Simulation summary

Sc substituting for Al at the asymmetric 35.4° grain boundary (1 -4 1)/(-11 -4 5) (Σ27) in L12 Al3Sc, 0.94 antisite defects per nm², lowest-energy structure found
functional: RPBE
remark: not checked against measurements
average segregation energy per antisite atom relative to a substitutional site in bulk Al3Sc (negative if bound): -1.37 eV